DFT results

## HfTiN in Cmmm, (010) slab, slab thickness = 14.9 Å
GGA-PBEsol results
surface energy: 2.9 J/m²

## Pb4SnSe5 in R-3m, (11-20) surface, 6.6 Å film
LDA results
remark: doubtful: it includes the strain energy of another functional's geometry
surface energy: 0.6 J/m²

## SiWN2 in P3m1, (11-20) slab, slab thickness = 7.2 Å
GGA-PBE results
surface energy: 1.8 J/m²

## alpha-Zr in P63/mmc, (10-10) slab, slab thickness = 11.0 Å
r²SCAN results
remark: doubtful: it includes the strain energy of another functional's geometry
surface energy: 1.8 J/m²
measured: Zr (α (hcp), P63/mmc): mean surface energy 1.9 J/m²

## Fe5Co2Ni3 in P2/m, (110) surface, 6.4 Å film
EAM (force field) results
surface energy: 1.9 J/m²

## In4Te3 in R-3m, (10-11) surface, 3.7 Å film
LDA results
remark: doubtful: it includes the strain energy of another functional's geometry
surface energy: 0.5 J/m²

## CV2 in P-3m1, (10-10) surface, 9.9 Å film
GGA-PBEsol results
surface energy: 3.6 J/m²

## YNi2B2C in I4/mmm, (100) surface, 3.5 Å film
GGA-PBEsol results
surface energy: 2.4 J/m²

## SnSiO4 in P-421m, (100) slab, slab thickness = 4.5 Å
GGA-PBEsol results
remark: doubtful: it includes the strain energy of another functional's geometry
surface energy: 0.8 J/m²

## YScPb in I4/mmm, (100) surface, 9.0 Å film
rev-vdW-DF2 results
remark: doubtful: it includes the strain energy of another functional's geometry
surface energy: 1.3 J/m²

## NaBiS2 in R-3m, (11-20) slab, slab thickness = 4.0 Å
r²SCAN results
remark: doubtful: it includes the strain energy of another functional's geometry
surface energy: 0.3 J/m²

## Sc2AlN3 in I4/mmm, (001) slab, slab thickness = 19.5 Å
LDA results
remark: doubtful: it includes the strain energy of another functional's geometry
surface energy: 1.2 J/m²

## Re3N in P-6m2, (11-20) slab, slab thickness = 7.0 Å
GGA-PBEsol results
surface energy: 4.1 J/m²

## PbSnS2 in R-3m, (10-10) slab, slab thickness = 7.3 Å
MACE-MPA-0 (machine-learned potential) results
surface energy: 0.2 J/m²

## PdAuSn8 in C222, (010) slab, slab thickness = 17.3 Å
MACE-MPA-0 (machine-learned potential) results
surface energy: 0.3 J/m²

## TiSiC2 in P3m1, (11-20) slab, slab thickness = 6.5 Å
GGA-PBE results
remark: doubtful: it includes the strain energy of another functional's geometry
surface energy: 2.0 J/m²